[r²SCAN] ordered Mg0.4Cd0.6Te (No. 119): min. optical phonon freq. at Γ (imag. as negative) = 30.30 cm^-1, average high-frequency dielectric constant = 6.306, static refractive index n(0) averaged over directions = 2.511
[DFT-LDA] BaTe3 (No. 12): min. optical phonon freq. at Γ (imag. as negative) = 37.56 cm^-1
[GGA-PBEsol] LiGaSe2 (No. 122): min. optical phonon freq. at Γ (imag. as negative) = 66.53 cm^-1, average high-frequency dielectric constant = 5.999, static refractive index n(0) averaged over directions = 2.449, ne − no = 0.097
[r²SCAN] LiC2HO2 (No. 2), +1.5% uniaxial strain along [100]: min. optical phonon freq. at Γ (imag. as negative) = 109.0 cm^-1, average high-frequency dielectric constant = 2.641, static refractive index n(0) averaged over directions = 1.625